Simulation summary

Compound & Case & Theory & Remark & Result \\
\hline
bare Cu(111) & H2O adsorbed on a full inhibitor layer of trichloro(propyl)silane (bound by Si(nPr)Cl3 → SiC3H7Cl2* + Cl*; 2.0 per nm²), 1.48 nm² cell & RPBE//r2SCAN+rVV10 & r2SCAN+rVV10 missed its lab check on layers' densities and losses; includes a rearrangement of the surface & molecular adsorption energy (negative if bound) 0.06 eV \\
Pd on Pt's site in free-standing monolayer 1T-PtS2 & - & HSE & such sites, shapes and spins missed their lab check & net spin moment (charge 0) 0.0 μB; distance from the Pd atom to its nearest neighbour, S (charge 0) 2.37 Å; Bader charge of the Pd atom (charge 0) 0.57 e; net spin moment (charge -1) 1 μB; distance from the Pd atom to its nearest neighbour, S (charge -1) 2.37 Å; Bader charge of the Pd atom (charge -1) 0.55 e \\
a-HfO$_{2}$ between two Ti$_{3}$AlC(001) contacts & O atom (bonded to 4 Hf at 2.01 to 2.48 Å; 4.2 Å into the amorphous HfO2 from the electrode's outer plane) in a stack & r²SCAN & one small model of the interface; the stack's own moments are left out & Bader charge of O (ground state) -1.35 e; gain of electrons on the atom with a core hole (in the bands within about 1 eV of the Fermi level) 0.00 \\
regular O site near the interface between amorphous In$_{3}$GaZn$_{2}$O$_{8}$ and amorphous HfO$_{2}$ on top of it & 2.5 Å into the amorphous In3GaZn2O8 from interface 1, total charge +1, reaction: O-H → H on another O, sought towards the channel's middle & HISS + transition-state theory with a kT/h prefactor & one path at one site in one model; not checked against measurements & log10 of the zero-point-corrected forward rate per second (at 125 °C) 10.5; log10 of the zero-point-corrected forward rate per second (at 400 °C) 11.7; log10 of the zero-point-corrected reverse rate per second (at 125 °C) 3.5; log10 of the zero-point-corrected reverse rate per second (at 400 °C) 7.5 \\